DFT (LDA) gives CdSn3Se4 (space group P4/mmm) (remark: doubtful: it includes the strain energy of another functional's geometry) a formation energy per atom of -0.41 eV atom⁻¹.
DFT-HSE06 gives Co3Pt3Ni2 (space group Fmmm) a formation energy per atom of -0.43 eV atom⁻¹.
DFT-r2SCAN predicts that CaAgAs (space group I4/mmm) has a formation energy per atom of -0.73 eV atom⁻¹.
MACE-MPA-0 (machine-learned potential) predicts that Zn3InGaS6 (space group R3m) (remark: doubtful: the cells may differ in a second way, such as a distortion that only some of them made, so their differences needn't come from the stated change) has a formation energy per atom of -0.67 eV atom⁻¹.